crystal	space group	system	functional	average DOS within approximately ±0.4 eV of the Fermi level [states/eV per atom]
TaW4S9Te	R3m, no. 160	-	r2SCAN+D3(BJ)	0.153
CeNiAlGa3	Cmcm, no. 63	on the lattice of CeNiAlSi3	DFT (PBEsol)	1.208